First-principles data

Formula & Space group & System & Theory & a* (CIE 1976 L*a*b*) & Yellowness (b*) & CIELAB chroma C*$_{ab}$ & Flat-surface absorptance averaged over the solar spectrum [%] & Visible light transmission (VLT) at 10 nm film thickness [%] & Hyperbolic bandwidth [eV] \\
\hline
AuGeTe & Pmn2$_{1}$ & wavelength: 633, thickness: 10 & r2SCAN & -2 & -1 & 2 & 49 & 18 & 0.09 \\
Y$_{2}$BiO$_{2}$ & I4/mmm & wavelength: 633, thickness: 10 & PBEsol & 39 & -8 & 40 & 48 & 88 & 1.75 \\